Computed values

At the transition-state theory on rev-vdW-DF2//r²SCAN+rVV10 (no better than guessing on published processes) level, the initial uptake of methoxo(methyl)bis(methylcyclopentadienyl)hafnium with no inhibitor on bare Cu(111) versus α-cristobalite SiO2(101) with 4.9 NH2 per nm² (precursor gas at 10 Pa) (remark: this method missed its lab check on sticking probabilities; first steps on ideal surfaces, not a film's selectivity; the limits are for a further step that takes 1 s or no time; the slab has a lower form; this approach missed its lab check on selectivity; uptake on Cu(111) may be too high) shows a lower limit of log10 of the uptake rate on Cu(111) over that on aminated cristobalite (150 °C) of 2.7, a lower limit of log10 of the uptake rate on Cu(111) over that on aminated cristobalite (250 °C) of 2.3, a lower limit of log10 of the uptake rate on Cu(111) over that on aminated cristobalite (350 °C) of 2.1, a upper limit of log10 of the uptake rate on Cu(111) over that on aminated cristobalite (150 °C) of 11.0, a upper limit of log10 of the uptake rate on Cu(111) over that on aminated cristobalite (250 °C) of 9.0 and a upper limit of log10 of the uptake rate on Cu(111) over that on aminated cristobalite (350 °C) of 7.8.